Calculated properties

A Zn atom (bonded to 4 O at 1.94 to 2.05 Å) in amorphous In-Zn mixed oxide with a molar In-to-Zn ratio of 1:2 (no defects, quench #4) was studied in r2SCAN with semicore states (remark: such values missed their lab check; a learned potential made the glass), where its quadrupole coupling C_Q of ⁶⁷Zn equals 13.5 MHz.